DFT results

Task: estimate the r²SCAN-D4/SMD//B3LYP-D4 result for the aqueous cleavage of the Si-O bond of Si(CH3)3-OSi(OH)3 (a cluster model of a silylated oxide or low-k film) by HF with H3PO4 (extra explicit H2O: 3, etchant: 1 mol/L, preassociated, pathway: direct, no adduct) (remark: this method missed its lab check).
Answer: Gibbs energy of the reactant complex relative to the separated reactants (25 °C) 8.8 kJ/mol, Gibbs energy of the transition state relative to the separated reactants (Si-F forms, Si-O breaks and 2 H transfers, 25 °C) 88.0 kJ/mol and Gibbs energy of the product complex relative to the separated reactants (25 °C) 4.7 kJ/mol

Task: estimate the r²SCAN ΔSCF on HSE06 geometries result for an In atom (bonded to 1 N at 2.12 Å and 5 O at 2.13 to 2.31 Å; bonded to the added N; 1.8 Å into the amorphous InGaZnO4 from the interface) at N on O's site with added H (charge 0; 0.6 Å into the amorphous InGaZnO4 from the interface) in a stack of amorphous SiO2 on an amorphous InGaZnO4 substrate (structural model 2) (remark: atoms' shifts narrowly missed their lab check; one small model of the interface).
Answer: core-level In 3d binding-energy shift (relative to the mean line inside the amorphous InGaZnO4 without the defect) -0.01 eV

Task: estimate the DFT-r2SCAN result for copper at the coincidence-lattice interface of molybdenum (110) with the (0001) face of β-phase Si3N4 (most stable site, solute coverage 1 atom per 1.05 nm², 15:2 coincidence cell, 19.5° rotation, Si3N4 strained 3.6% and 1.5%) (remark: an idealized interface, with no sites tried inside the Si3N4).
Answer: shortest Cu-Si distance from the solute 2.31 Å, shortest Cu-Mo distance from the solute 2.60 Å, shortest Cu-N distance from the solute 3.15 Å, Bader charge of the Cu solute -0.53 e, Hirshfeld magnetic moment of the Cu solute 0.00 μB and Voronoi volume of the Cu solute 15.2 Å³

Q: What does ωB97X-D3(BJ) give for gaseous Te(NH2)2⁺ (doublet, cation of: diamidotellurium)?
A: The zero-point energy is 1.386 eV, the lowest harmonic wavenumber is 99 cm-1 and the highest harmonic wavenumber is 3675 cm-1.

Q: What does PBEsol on rescaled r²SCAN geometries give for F bound to the Al vacancy in AlMo3 (Pm-3n) (relative to the defect-free crystal, F adjacent to 5 Mo, HF as F source and H2 as by-product, pure Al as reservoir for the removed Al) (remark: not checked against measurements)?
A: The solution energy (without zero-point energy) is 5.22 eV and the solution energy (with zero-point energy from r2SCAN) is 5.17 eV.

Q: What does PBEsol ΔSCF on r²SCAN+rVV10 geometries give for an O atom (in C2H5O; bonded to C, and to Si of the surface) of reacted EtOH (split into C2H5O (on Si) and H (on N)) on clean β-Si3N4(0001) surface (coverage 0.67 × 10¹⁴ cm⁻²) (remark: not checked against measurements; the surface is metastable, as it has a lower form; other products may be lower)?
A: The core-level O 1s binding-energy shift (relative to O bonded to H and C in gaseous EtOH) is -1.60 eV.

Task: estimate the rev-vdW-DF2 result for one tantalum atom incorporated on the tungsten sublattice of tetragonal WSi2 at 1.2 Å below the silicon-terminated (112) face (remark: this method missed its lab check on pure metals).
Answer: substitution energy (Ta taken from solid Ta, W returned to solid W) -0.26 eV and segregation energy (from the like site 5.1 Å deep, negative if this site is favored) -0.18 eV

Q: What does r²SCAN+rVV10//rev-vdW-DF2 give for SiIOC(CH3)(CHC(CH3)(O))* → acac* + SiI* on the Si-terminated CoSi2(111) surface (acac: acetylacetonate) (remark: the same calculation in rev-vdW-DF2 missed its lab check)?
A: The activation barrier from the adsorbed reactant is 1.52 eV.

Task: estimate the RPBE ΔSCF on r²SCAN+rVV10 geometries result for a surface Ru atom (bonded to 9 Ru, and to C of the adsorbate; level with the adsorbate-free surface's top heavy atom) beside intact adsorbed HfCp2Me2 on Ru(0001) (clean surface) (coverage 0.99 × 10¹⁴ cm⁻²) (remark: its lab check passed, but had no case like this; at best metastable, as a reacted form is lower).
Answer: core-level Ru 3d5/2 binding energy (from the Fermi level, calibrated to one measured line) 279.73 eV and core-level Ru 3d5/2 binding-energy shift (relative to the substrate's own line) -0.27 eV

Q: What does DFT-r2SCAN give for an O atom (neighbours Ga at 1.88 Å (which has 4 O), In at 2.09 Å (5 O), In at 2.18 Å (6 O)) in amorphous In-Ga-Zn oxide (In:Ga:Zn = 2:2:1) (defect-free, quenched sample 1) (remark: not checked against measurements; a learned potential made the glass)?
A: The initial-state O 1s binding-energy shift (relative to its element's mean in the defect-free film) is 0.24 eV.

Task: estimate the r²SCAN with spin–orbit coupling result for C14 Laves phase Ru2Zr (r²SCAN geometry).
Answer: ballistic conductance per area (across the (0001) plane) 0.489 ×10¹⁵ S/m², ballistic conductance per area (across the (10-10) plane) 0.406 ×10¹⁵ S/m², ballistic conductance per area (across the (11-20) plane) 0.409 ×10¹⁵ S/m² and ballistic conductance per area (across the (10-11) plane) 0.454 ×10¹⁵ S/m²

Task: estimate the PBEsol (partly with r²SCAN force constants) + T-matrix and Boltzmann transport result for F on O's site in alpha-Ga2O3 (R-3c) (charge +1, no free-carrier scattering, 1e20 defects/cm³, averaged over directions) (remark: the same calculation in r2SCAN missed its lab check on dopants that give free carriers; the defect's scattering is probably a little low).
Answer: lattice thermal conductivity at 300 K (with only the defect's force-constant change) 14.8 W/(m K)

Task: estimate the r²SCAN + a Boltzmann size-effect model result for Pd5ZnP (P4/mmm) ((101) top surface, current along [010], single crystal with fully diffuse surfaces) (remark: not checked against measurements; its bulk resistivity comes from a calculation that missed its lab check).
Answer: square-wire resistivity at 295 K (5 nm wide) 42.6 μΩ cm, square-wire resistivity at 295 K (10 nm wide) 27.6 μΩ cm and square-wire resistivity at 295 K (20 nm wide) 20.0 μΩ cm

Q: What does ωB97X-D3(BJ) give for the gas-phase ligand exchange Ir(acac)(CO)2 + SiH(CH3)3 → IrH(CO)2 + Si(CH3)3(OC(CH3)(CHC(CH3)(O))) (acac: acetylacetonate)?
A: The transition-state entropy at 298 K and 1 bar (relative to the separated reactants, singlet path, step 1 of 2) is -171.5 J/(mol K) and the zero-point contribution to the transition-state enthalpy (relative to the separated reactants, singlet path, step 1 of 2) is 0.8 kJ/mol.

Q: What does DFT-PBEsol give for wurtzite AlN containing 4.17 at.% boron relative to total cations ((0001) film, ε_xx = ε_yy = 0%, single SQS cell (Al46B2N48)) (remark: not checked against measurements)?
A: The static permittivity perpendicular to c (at fixed strain) is 8.45 and the static permittivity along c (at fixed strain) is 9.94.

Task: estimate the r²SCAN+rVV10 result for α-PbO2-type TiO2 with 3 Hf substituted for Ti per 8 formula units (disorder modeled by one quasirandom supercell at zero stress) (remark: this method missed its lab check; these methods wrongly put other TiO2 phases below rutile; the α-PbO2-type cell's phonons weren't tested).
Answer: energy relative to the rutile phase -37.1 meV per formula unit

Task: estimate the one-shot HSE06 on r²SCAN+rVV10 orbitals and geometries result for a free-standing HfO2 slab (parent phase: monoclinic P21/c, orientation: (-111), cation layers: 5) (surface cell: 2 × 1, adsorbates: none) (remark: not checked against measurements).
Answer: surface energy (mean of both faces) 1.13 J/m2 and energy relative to the bulk monoclinic (P21/c) phase 307.5 meV per cation

Q: What does a collision-limit estimate on r²SCAN-D4//PBE0-D3(BJ) give for the gas-phase reaction Ir(EtCp)(CO)2 → Ir(EtCp)(CO) + CO (remark: not checked against measurements; a ground state's spin is unsure)?
A: The log10 of an upper bound on the high-pressure rate constant in s⁻¹ (200 °C) is -14.1, the log10 of an upper bound on the high-pressure rate constant in s⁻¹ (300 °C) is -8.4 and the log10 of an upper bound on the high-pressure rate constant in s⁻¹ (400 °C) is -4.4.

Task: estimate the RPBE-D3//r²SCAN+rVV10 result for InMe3 adsorbed on Si0.5Ge0.5(100), with OH on each dimer's Si and H on its Ge, on alternate sides of the row (coverage 0.82 per nm², reacted: split into InC2H6 (on Ge and O) and CH3 (on Si), 1 In-C bond opened) (remark: not checked against measurements; one random arrangement of the alloy; other products may be lower).
Answer: reactive adsorption energy from the gas (negative if exothermic) -1.15 eV

Q: What does ωB97M-V/SMD//B3LYP-D4 give for the second saddle point along the reaction coordinate for Ge–Si cleavage by HF2⁻ in water (SiGe modeled as a Ge(SiH3)F2-SiH3 cluster) (3 further explicit waters, etchant at 1 mol/L, associative path; at this point: Ge-F forms, Ge-O breaks and H transfer)?
A: The Ge-Si Wiberg bond order (bond to the leaving group) is 0.94, the intrinsic atomic orbital charge on the central Ge is 0.92 e and the intrinsic atomic orbital charge on the leaving Si is 0.45 e.

Task: estimate the HSE06 on r²SCAN geometries result for an O atom (bonded to 1 Ga and 3 Zn; to 1 Ga and 2 Zn without the defect; 3.19 Å from the defect) at interstitial H (charge -1; as H on metal; nearest metals Ga at 1.6 Å, Ga at 2.4 Å, Zn at 2.4 Å, Ga at 2.8 Å and Zn at 2.9 Å) in amorphous oxide with a metal composition of In:Ga:Zn = 1:3:2 (remark: such values missed their lab check; a learned potential made the glass; usually not the lowest form at this charge; includes a lasting rearrangement of the glass).
Answer: quadrupole coupling C_Q of ¹⁷O 3.44 MHz

Task: estimate the transition-state theory on r²SCAN+rVV10 result for the reaction Ru(tmm)(CO)3 → Ru(tmm)(CO)2* + CO (Ru(tmm)(CO)3 = tricarbonyl(trimethylenemethane)ruthenium) at a full inhibitor layer of butyltrihydroxysilane (bound by Si(nBu)(OH)3 → SiC4H11O3* + H*; 2.8 per nm²), less one molecule per cell, on methylated amorphous SiO2 (a model of SiOCH), with 2.8 Si-CH3 and 1.4 OH per nm² (1.45 nm² cell, gas at 10 Pa) (remark: not checked against measurements; from a constrained structure, not a true saddle; one patch of a glass that a learned potential made; the slab may have a lower form; with estimated vibrations).
Answer: log10 of the net rate per site in s⁻¹, ignoring competing reactions (150 °C) -16.9, log10 of the net rate per site in s⁻¹, ignoring competing reactions (250 °C) -13.8 and log10 of the net rate per site in s⁻¹, ignoring competing reactions (350 °C) -11.6

Q: What does r²SCAN-D4//ωB97X-D3(BJ) give for the gas-phase electron-impact dissociative ionization SiHFBrI + e⁻ → H⁺ + SiFBrI + 2e⁻ (remark: not checked against measurements)?
A: The thermochemical threshold energy at 0 K is 17.19 eV.

Q: What does r²SCAN-D4//ωB97X-D3(BJ) give for gaseous Mo(EtCp)2 (name: bis(ethylcyclopentadienyl)molybdenum)?
A: The vertical ionization energy is 5.75 eV and the adiabatic ionization energy is 5.63 eV.

Q: What does transition-state theory on r²SCAN+rVV10 give for the etch step (*Ge)2(*GeH)GeH + H2O(g) → (*Ge)2(*GeH)Ge(OH) + H2(g) (H2O replacing H) on Ge(100)-(2×1), with one H on each dimer atom (1.28 nm² cell) (remark: this method missed its lab check on barriers)?
A: The log10 of the rate of crossing the barrier in s⁻¹ (from the gas at 1 Torr, per free site, 25 °C) is -22.8, the log10 of the rate of crossing the barrier in s⁻¹ (from the gas at 1 Torr, per free site, 250 °C) is -11.8, the log10 of the rate of crossing the barrier in s⁻¹ (from the gas at 1 Torr, per free site, 600 °C) is -5.7, the log10 of the rate constant of crossing the barrier in s⁻¹ (from the adsorbed state, 25 °C) is -17.9 and the log10 of the rate constant of crossing the barrier in s⁻¹ (from the adsorbed state, 250 °C) is -5.4.

Task: estimate the HSE06 on r²SCAN geometries result for an O atom (bonded to 2 In and 1 Zn; 2.79 Å from the defect) at an O vacancy (charge +2; the missing O was bonded to 2 In and 2 Zn; nearest metals Zn at 2.3 Å, In at 2.5 Å, Zn at 2.6 Å, In at 3.1 Å and In at 3.3 Å) in amorphous oxide with a metal composition of In:Ga:Zn = 4:2:3 (remark: such values missed their lab check; a learned potential made the glass).
Answer: quadrupole coupling C_Q of ¹⁷O 6.31 MHz

Q: What does DFT (LDA) give for orthorhombic HfO2 (Pbcn, nonpolar) doped with 3.12 cation% Y and 1.56 anion% F (fully relaxed, single Hf31YO63F SQS) (remark: not checked against measurements)?
A: The calculated band gap (counting any defect levels) is 4.81 eV.

Task: estimate the scalar-relativistic LDA result for a free pair of neutral tin and tungsten atoms (lowest-energy spin-unrestricted solution found) (remark: unlike r2SCAN's).
Answer: net number of unpaired spins (1.2 Å apart) 0.00, net number of unpaired spins (1.6 Å apart) 2 and net number of unpaired spins (2.2 Å apart) 2

Q: What does LAK + defect scattering theory give for Si_Ir in AlIr (Pm-3m) (remark: not checked against measurements; spin-orbit coupling would change it)?
A: The residual resistivity in the dilute limit is 41.0 μΩ cm per at.%.

Task: estimate the r²SCAN+rVV10 result for an O atom (in CH3O; bonded to C, and to Si of the surface) of reacted HCHO (turned into CH3O (with H from the slab, on Si)) on Si(100)-(2×1), with one H on each dimer atom (coverage 0.85 per nm²) (remark: other products may be lower).
Answer: bond length O-C 1.42 Å, bond length O-Si (to the surface) 1.65 Å and height above the adsorbate-free surface's top heavy atom 1.6 Å

Q: What does r²SCAN-D4//ωB97X-D3(BJ) give for the OsF3 + O⁻ channel of DEA to gaseous OsOF3 (remark: not checked against measurements)?
A: The thermochemical threshold energy at 0 K is 4.29 eV.

Q: What does ωB97M-V/C-PCM//B3LYP-D4 give for the aqueous cleavage of the Si-Si bond of SiH3-SiH3 (a cluster model of silicon) by water (helped by H3PO4) (reactants plus 3 explicit H2O, etchant conc. 1 M, direct non-adduct route) (remark: this method missed its lab check)?
A: The Gibbs energy barrier at 25 °C (largest rise from the reactants or any minimum reached first) is 151.4 kJ/mol and the log10 of the Eyring rate per bond in s⁻¹ (25 °C, 1 mol/L of etchant) is -13.7.